Task: estimate the r2SCAN+rVV10 on r2SCAN geometries result for cleavage along a (001) plane doped with Cr at Mo sites in tetragonal moly disilicide in I4/mmm (C11b structure with 2.44 Cr atoms per nm² (equivalently 1 per 4 2D primitive cells), neutral cell, separation between planes 1.33 Å apart, both cleavage faces terminated by Si) (remark: not checked against measurements).
Answer: change in relaxed work of separation per Cr atom (bulk-to-surface segregation energy, negative if embrittling) -0.19 eV, relaxed (W_sep − W_sep,pure)/W_sep,pure -1.3 % and ideal work of separation to form two relaxed surfaces 5.40 J/m2

Q: What does binary-encounter-Bethe (BEB) theory on G0W0 levels//ωB97X-D3(BJ) give for gaseous TiCl3(NCO) (name: trichloro(isocyanato)titanium) (remark: not checked against measurements)?
A: The total electron ionization (EI) cross-section maximum is 17.6 Å² and the electron energy at which the ionization cross section peaks is 77 eV.